Simulation summary

Within DFT-r2SCAN, tetragonal Ca₂Ag₄Zn₃Al in P-4m2, tetragonal is found to have a mean Bader effective charge QB of Ca of 1.43 e, a mean Bader effective charge QB of Ag of -0.88 e, a mean Bader effective charge QB of Zn of -0.10 e and a mean Bader effective charge QB of Al of 0.98 e.

Within DFT-r2SCAN, tetragonal Rh₃PdZn₄ in I4/mmm, tetragonal is found to have a mean Bader effective charge QB of Rh of -0.48 e, a mean Bader effective charge QB of Pd of -0.44 e and a mean Bader effective charge QB of Zn of 0.47 e.